crystal; symmetry; case; functional; remark; result
β-Si3N4(0001) slab terminated by 6.0 NH2 and 6.0 NH per square nanometer of surface; -; "C atom (in a molecule with no bond to the surface; bonded to 3 H and O) of intact adsorbed Hf(MeCp)2Me(OMe), adsorption density 0.67 nm⁻²"; HSE06 ΔSCF on r²SCAN+rVV10 geometries; its lab check passed, but had no case like this; binding energy Eb of the carbon 1s level with respect to the vacuum level of the surface without adsorbates (calibrated to one measured line) 290.38 eV
N incorporated interstitially just under the mixed Al–Rh termination of RhAl(110); -; 5.3 N/nm² adlayer (4 per cell), weakest-bound atom placed in its most stable position 2.15 to 4.3 Å beneath the surface, all others adsorbed; rev-vdW-DF2; -; "lowest of the three vibrational frequencies of N (host atoms fixed) 383 1/cm; middle of the three vibrational frequencies of N (host atoms fixed) 451 1/cm; largest of the three nitrogen vibration frequencies in the rigid-lattice approximation 774 1/cm"
AlN (10-10) surface, otherwise clean; -; "reaction NH2* + H* → NH* + H2(g) (elimination from an adsorbed fragment; the group's H leaves with the other site's H) at two bonded surface atoms (Al-NH2 and N-H), 1.23 nm² supercell"; transition-state theory on r²SCAN+rVV10; "not checked against measurements; a structure isn't fully relaxed; the surface rearranged as it relaxed"; "log10 k (s⁻¹) for barrier crossing from the initial state of the path, 1100 °C -5.6; log10 k (s⁻¹) for barrier crossing from the initial state of the path, 1350 °C -2.5; log10 k (s⁻¹) for barrier crossing from the initial state of the path, 1600 °C -0.3"
wurtzite gallium mononitride; P63mc, No. 186; substitutional Ca impurity at the Ga site next to a substitutional P impurity at the N site (Ca(Ga)–P(N)), M_tot = 0 μ_B at q = +1, M_tot = 1 μ_B at q = 0, metastable state at q = 0; DFT (r2SCAN); "one vibration describes it poorly; from an extrapolated curve; such barriers missed their lab check, and real ones can be far lower"; "classical electron-capture energy barrier from the crossing of the configuration-coordinate curves, initial charge +1 0.08 eV; Eb (Marcus), electron capture, q = +1 0.00 eV; classical h⁺ capture barrier (CCD curve crossing, q_initial = 0) 0.65 eV; Marcus barrier height for hole trapping at the defect with charge 0 0.29 eV"